Computed values

compound; case; experiment; method; remark; result
WC(10-10) on top of CdZnTe₂(001) [zincblende (100)]; -; -; r2SCAN+rVV10 with HSE06 band edges; this method failed a lab check: a barrier's change between two metals on one substrate; "electron Schottky barrier 1.00 eV; hole Schottky barrier 0.53 eV"
R-3m PdCoO2(01-12) on P21/c As2Se3(010); -; -; r2SCAN+rVV10 with HSE06 band edges; this method failed a lab check: a barrier's change between two metals on one substrate; "electron Schottky barrier 1.03 eV; hole Schottky barrier 0.94 eV"
Ti₂AlN(0001) on top of HfS₂(0001); -; -; r2SCAN+rVV10 with HSE06 band edges; this method failed a lab check: a barrier's change between two metals on one substrate; "electron Schottky barrier 0.20 eV; hole Schottky barrier 1.64 eV"
interface between Cu(001) and ZnO(10−10); -; Cu on ZnO: Schottky barrier for electrons = 0.45 eV (nonpolar face, vacuum cleaved, I-V); r2SCAN+rVV10 with HSE06 band edges; -; electron Schottky barrier 0.26 eV
Si(110)–GdSi interface, with interfacial B; -; -; r2SCAN with HSE06 band edges; "this method failed its lab check; 4f levels left out"; "electron Schottky barrier 0.44 eV; hole Schottky barrier 0.67 eV"
monolayer arsenene on Rh(110); -; -; r2SCAN+rVV10 with HSE06 band edges; "the sheet didn't stay whole; this method failed a lab check: a barrier's change between two contacts, against spectra"; "electron Schottky barrier 0.978 eV; hole Schottky barrier 1.127 eV"
interface between Au(111) and AlF₃(11−20); -; -; r2SCAN+rVV10 with HSE06 band edges; -; electron Schottky barrier 2.16 eV
Pt(001) contact on GaAs(001) with As replaced by Sb at the interface; 1.56 × 10¹⁴ atoms per square centimeter; -; HSE06; "an idealized interface; the same calculation in r2SCAN failed its lab check on Si and Ge"; "electron injection barrier at the contact 0.90 eV; p-type Schottky barrier height 0.45 eV"
β-Ga₂O₃(100)–PtPb₄ interface; -; -; r2SCAN with HSE06 band edges; this method failed its lab check; "electron Schottky barrier 0.52 eV; hole Schottky barrier 3.67 eV"
V₃B₂(110) on top of cubic BN(110); -; -; r2SCAN+rVV10 with HSE06 band edges; this method failed a lab check: a barrier's change between two metals on one substrate; "electron Schottky barrier 3.01 eV; hole Schottky barrier 2.79 eV"
amorphous Sc2O3 on InP; -; -; r2SCAN with hybrid band edges; "a learned potential made the glass; this method failed its lab check"; "conduction band offset (Sc₂O₃ relative to InP) 2.495 eV; valence band offset (hole barrier) 1.953 eV"
NbP(001) on top of triclinic HfZrO₄(001) [baddeleyite (001)]; -; -; r2SCAN+rVV10 with HSE06 band edges; this method failed a lab check: a barrier's change between two metals on one substrate; "electron Schottky barrier 1.34 eV; hole Schottky barrier 4.03 eV"